Computed values

atomic hydrogen adsorbed on the Ir(211) surface at a cyclopentadienyl precoverage of 2.2 nm⁻², slab area 1.82 × 10⁻¹⁴ cm² per cell | RPBE//rev-vdW-DF2 (remark: the same calculation in rev-vdW-DF2 missed its lab check on clean surfaces; the clean surface's cell may differ in width) | ΔΔE_ads vs. clean surface (positive = weaker binding): 0.20 eV
Al(CH3CH(CH2)CH3)3 adsorbed on Al/Sc-terminated Al3Sc(111) precovered with 2.0 (MeCp) per nm², 2.03 nm² cell | r²SCAN+rVV10//rev-vdW-DF2 (remark: the same calculation in rev-vdW-DF2 missed its lab check on clean surfaces; it binds differently on the clean surface) | ΔΔE_ads vs. clean surface (positive = weaker binding): 0.18 eV
NbF5 adsorbed on Si-terminated NbSi2(10-12) precovered with 7.8 Cl per nm², slab area 1.53 × 10⁻¹⁴ cm² per cell | rev-vdW-DF2 (remark: this method missed its lab check on clean surfaces; the surface itself rearranges; the layer rearranges into a lower form than its reference; a ligand has nearly left the adsorbed molecule; the layer has a lower arrangement that the search missed; it binds differently on the clean surface) | ΔΔE_ads vs. clean surface (positive = weaker binding): 0.22 eV
SiH2CH3* on Co–Si-terminated CoSi(100) with 1.9 preadsorbed Cp groups per nm², slab area 1.56 × 10⁻¹⁴ cm² per cell | RPBE//rev-vdW-DF2 (remark: the same calculation in rev-vdW-DF2 missed its lab check on clean surfaces; the clean surface's cell may differ in width) | ΔΔE_ads vs. clean surface (positive = weaker binding): 0.03 eV
N2H4 adsorbed on Ru(0001) precovered with 5.9 O per nm², 1.02 nm² cell | optB88-vdW//rev-vdW-DF2 (remark: the same calculation in rev-vdW-DF2 missed its lab check on clean surfaces) | ΔΔE_ads vs. clean surface (positive = weaker binding): -0.15 eV
SiH2I adsorbed on Si-terminated CoSi2(111) precovered with 0.7 iPr-dad per nm², 1.49 nm² cell, iPr-dad: 1,4-diisopropyl-1,4-diazabutadiene | rev-vdW-DF2 (remark: this method missed its lab check on clean surfaces; the clean surface's cell may differ in width) | ΔΔE_ads vs. clean surface (positive = weaker binding): -0.20 eV
HCO adsorbed on Mo(321) precovered with 2.4 (Cp) per nm², 1.67 nm² cell | r²SCAN+rVV10//rev-vdW-DF2 (remark: the same calculation in rev-vdW-DF2 missed its lab check on clean surfaces; the layer rearranges into a lower form than its reference; the clean surface's cell may differ in width) | ΔΔE_ads vs. clean surface (positive = weaker binding): 0.15 eV
Si3H8 adsorbed on Si-terminated TaSi2(10-12) precovered with 7.9 Cl per nm², slab area 1.53 × 10⁻¹⁴ cm² per cell | RPBE//rev-vdW-DF2 (remark: the same calculation in rev-vdW-DF2 missed its lab check on clean surfaces; the surface itself rearranges; the layer rearranges into a lower form than its reference; an adsorbed state may be short-lived; it may split as it lands; may include a further rebuilding of the surface; the clean surface was searched harder than the layer; it binds differently on the clean surface) | ΔΔE_ads vs. clean surface (positive = weaker binding): 0.32 eV
Rh(EtCp)(cod) adsorbed on Rh(111) precovered with 7.6 O per nm², 1.57 nm² cell, cod: 1,5-cyclooctadiene | r²SCAN+rVV10//rev-vdW-DF2 (remark: the same calculation in rev-vdW-DF2 missed its lab check on clean surfaces; includes a transfer of charge that depends on the cell, and is probably overstated; the layer has a lower arrangement that the search missed; the search may have missed a lower arrangement of the layer; the slab's lower magnetic state isn't used; it binds differently on the clean surface) | ΔΔE_ads vs. clean surface (positive = weaker binding): 0.40 eV
Ni(CH2CHCH2)2 on nickel-terminated δ-Ni2Si(100) (axes b < a < c) with a pre-existing CH3 coverage of 6.7 per nm², slab area 1.05 × 10⁻¹⁴ cm² per cell | optB88-vdW//rev-vdW-DF2 (remark: the same calculation in rev-vdW-DF2 missed its lab check on clean surfaces; it binds differently on the clean surface) | ΔΔE_ads vs. clean surface (positive = weaker binding): 2.26 eV
AlI3 adsorbed on Al/Co-terminated CoAl(110) precovered with 14.3 Al per nm², 0.91 nm² cell | optB88-vdW//rev-vdW-DF2 (remark: the same calculation in rev-vdW-DF2 missed its lab check on clean surfaces; an adsorbate has partly split; it may split as it lands; a ligand has nearly left the adsorbed molecule) | ΔΔE_ads vs. clean surface (positive = weaker binding): 0.56 eV
SiHCl2/C54-TiSi2(111) (Si termination, CH3 precoverage 10.3 nm⁻²), slab area 1.36 × 10⁻¹⁴ cm² per cell | rev-vdW-DF2 (remark: this method missed its lab check on clean surfaces; the surface itself rearranges; includes a transfer of charge that depends on the cell, and is probably overstated; the layer has a lower arrangement that the search missed; may include a further rebuilding of the surface; it binds differently on the clean surface) | ΔΔE_ads vs. clean surface (positive = weaker binding): 1.60 eV